First-principles data

We ran DFT-r2SCAN on GaPdAg3O4 [C2/m] and found that its V/N is 13.2 A^3/atom. When WVSi2 [Cmme] is calculated with DFT-r2SCAN, the formation energy from the elements is -0.33 eV per atom.